First-principles data

According to GGA-PBEsol, Pd at the Mg position in pyrite-type MgO2 (1 in 16) has a substitutional energy of 5.9 eV. At the GGA-PBEsol level, Pd12AuBi3 in P4/mmm shows a density of electronic states g(E) within roughly 0.4 eV on either side of the Fermi level of 0.538 states/eV per atom. According to N12-SX, the (010) surface plane of Br4I2Rb2Ti in C2/m, monoclinic (15.0 Å film) has a theoretical min. direct gap of 2.393 eV. At the r²SCAN level, Ti substituting for Mo in Mo3Ir in Pm-3n (1 in 24) shows a density of electronic states g(E) within roughly 0.4 eV on either side of the Fermi level of 1.016 states/eV per atom. According to HSE, AuZn5 in P-62m has an elastic stiffness c33 of 142.8 GPa, an elastic stiffness c44 of 61.56 GPa and a Voigt-Reuss-Hill Poisson ratio ν_VRH of 0.270. According to HSE, the (110) surface plane of ordered InP0.5Sb0.5 in Amm2, orthorhombic (3.6 Å film) (remark: doubtful: it includes the strain energy of another functional's geometry) has a γ_surf of 0.2 J/m². At the HSE level, a neutral Co-on-Ni antisite (site 3 of 3) in RuCo2Ni3Al6 in I4mm (24-atom cell, from the pure elements) (remark: doubtful: it includes the strain energy of another functional's geometry) shows a defect formation enthalpy ΔH_f of 0.6 eV. At the DFT-LDA level, a sheet of BiIn3Te6 in P21/m (1 layer) shows an ionisation energy of 4.7 eV. According to HLE16, Co substituting for Zn in chalcopyrite ZnSiAs2 in I-42d (1 in 8) has a net spin magnetization integrated over the cell of 3.001 Bohr magnetons and a maximum local spin moment of 2.111 Bohr magnetons. According to r²SCAN-L, a neutral Ru vacancy (next to 4 Al and 4 Ti) in Ti2TaRu6Al3 in P-3m1 (36-atom cell) has a density of electronic states g(E) within roughly 0.4 eV on either side of the Fermi level of 0.598 states/eV per atom. At the HSE level, a neutral Sn vacancy (next to 2 Se and 1 Te) in ordered Sn0.375Ge0.625Se0.625Te0.375 in Pm, monoclinic (32-atom cell) shows a theoretical maximum gap around the Fermi energy of 0.662 eV and a theoretical energy gap between occupied and unoccupied states of 0.000 eV. At the DFT-LDA level, Zr at the Ti position (next to 3 Al, 12 Mn and 1 Ti) in AlMn8Ti3 in P3m1, trigonal (1 in 9) (remark: doubtful: it includes the strain energy of another functional's geometry) shows a substitutional energy of 0.4 eV.